Simulation summary

gas-phase reaction La(dmae)3 → La(dmae)2 + dmae, dmae: 2-dimethylaminoethoxo
functional: ωB97M-V//PBE0-D3(BJ)
remark: not checked against measurements; the functionals disagree widely
reaction enthalpy for bond cleavage at 298 K: 529.8 kJ mol⁻¹
Gibbs free energy of reaction at 298 K and 1 bar: 468 kJ mol⁻¹
Gibbs free energy of reaction at 500 K and 1 bar: 422 kJ mol⁻¹
Gibbs free energy of reaction at 700 K and 1 bar: 378 kJ mol⁻¹

the gas-phase reaction ZnMe(Me-amd) → Zn(Me-amd) + Me, Me-amd: N,N'-dimethylacetamidinato
functional: ωB97M(2)//PBE0-D3(BJ)
remark: the same calculation in ωB97M-V missed its lab check
reaction enthalpy for bond cleavage at 298 K: 312.4 kJ mol⁻¹

gas-phase reaction CoCp(CO)(NH3) → CoCp(NH3) + CO
functional: PBE0-D3(BJ)
remark: this method missed its lab check; a ground state's spin is unsure
reaction enthalpy for bond cleavage at 298 K: 127.4 kJ mol⁻¹
molar reaction entropy Δ_rS_m at 298 K and 1 bar: 141 J/(mol K)

gas-phase reaction ZrCl(OiPr)3 → ZrCl(OiPr)2 + OiPr
functional: CCSD(T)//PBE0-D3(BJ)
remark: not checked against measurements
reaction enthalpy for bond cleavage at 298 K: 493.4 kJ mol⁻¹

the gas-phase reaction GeCl4(NHMe2) → GeCl4 + HNMe2
functional: r2SCAN-D4//PBE0-D3(BJ)
remark: not checked against measurements
reaction enthalpy for bond cleavage at 298 K: 33.8 kJ mol⁻¹

gas-phase reaction GeCl2(SMe2) → GeCl2 + Me2S
functional: CCSD(T)//PBE0-D3(BJ)
remark: not checked against measurements
reaction enthalpy for bond cleavage at 298 K: 74.4 kJ mol⁻¹

gas-phase reaction NCl → N + Cl
functional: ωB97M-V//PBE0-D3(BJ)
remark: not checked against measurements; unsure, as CCSD(T) disagrees
reaction enthalpy for bond cleavage at 298 K: 277.6 kJ mol⁻¹
Gibbs free energy of reaction at 298 K and 1 bar: 249 kJ mol⁻¹
Gibbs free energy of reaction at 500 K and 1 bar: 230 kJ mol⁻¹
Gibbs free energy of reaction at 700 K and 1 bar: 209 kJ mol⁻¹

gas-phase reaction SnMe3Et → SnMe3 + Et
functional: CCSD(T)//PBE0-D3(BJ)
reaction enthalpy for bond cleavage at 298 K: 278.3 kJ mol⁻¹

the gas-phase reaction TaH4 → TaH3 + H
functional: CCSD(T)//PBE0-D3(BJ)
remark: not checked against measurements; spin-orbit coupling is treated only roughly; the program warned about an electronic state
reaction enthalpy for bond cleavage at 298 K: 302.4 kJ mol⁻¹

the gas-phase reaction AlMe2(acac) → AlMe2 + acac, acac: acetylacetonato
functional: CCSD(T)//PBE0-D3(BJ)
remark: not checked against measurements
reaction enthalpy for bond cleavage at 298 K: 575.3 kJ mol⁻¹

gas-phase reaction La(NH2)3 → La(NH2)2 + NH2
functional: ωB97M(2)//PBE0-D3(BJ)
remark: not checked against measurements
reaction enthalpy for bond cleavage at 298 K: 386.0 kJ mol⁻¹

the gas-phase reaction SnH2Br2 → SnHBr2 + H
functional: CCSD(T)//PBE0-D3(BJ)
reaction enthalpy for bond cleavage at 298 K: 299.5 kJ mol⁻¹